r2SCAN predicts that Sr2IrInO6 (C2/m) (-0.75% biaxial strain in the (001) plane) has an a of 9.774 Å, a cell length b of 5.625 Å, a unit cell dimension c of 5.813 Å, a theoretical density of 7.318 g/cc, a mean nearest-neighbor separation of 2.094 Å and a d_min(In–first shell) of 2.133 Å.

r2SCAN predicts that Ba2HgSbBi (#36) ((001) biaxial strain, ε = +0.75%) has a cell volume per atom of 39.3 Å^3/atom.

LDA (VWN) predicts that Pb3Be3S2Se4 (Cm) has a computed band-gap energy of 0.99 eV.

rVV10 predicts that PtCoSi2 (#26) has a D(E) averaged from about 0.2 eV below to about 0.2 eV above E_F of 0.260 states/eV per atom.

LDA predicts that beta-Ni4Mo has a D(E) averaged from about 0.2 eV below to about 0.2 eV above E_F of 1.029 states/eV per atom.

LDA gives TaSrH7 (#11) a harmonic mean of the directional hole effective masses of 1.141 m_0.

HSEsol predicts that Fe13Ge3 (#221) has a magnetic moment per atom of 2.30 μB/atom.

PET-OMat-S (machine-learned potential) predicts that Ag2Mg2Sr (#139) has a c44 of 18.85 GPa, a Poisson's ratio ν_H in the Hill approximation of 0.333, a longitudinal wave velocity of the polycrystalline aggregate of 3.494 km/s, a polycrystalline transverse sound velocity of 1.749 km/s and a Debye temperature from elastic wave velocities of 198.5 K.

HSE06 predicts that Al2CuNSe2 (#119) (remark: doubtful: it includes the strain energy of another functional's geometry) has a formation enthalpy of -0.81 eV atom⁻¹.

r2SCAN predicts that Au3Sr4Sb (#139) (under biaxial strain of +2% in the (001) plane, other dimensions fixed) has a D(E) averaged from about 0.2 eV below to about 0.2 eV above E_F of 0.542 states/eV per atom, a total energy per atom referenced to zero strain of 6.866 meV/atom and an average in-plane normal stress (+ tensile, − compressive) of 1.784 GPa.

SevenNet-l3i5 (machine-learned potential) gives Ga2Fe6N (#123) (remark: without LO-TO splitting) a highest optical phonon frequency at Γ of 466 cm⁻¹.

PBEsol+DMFT gives Ag4Nb (#87) a largest long-lived d-shell local moment in the paramagnetic state of 0.884 μB, a largest instantaneous d-shell magnetic moment of 2.035 μB and a m*/m_band of 1.545.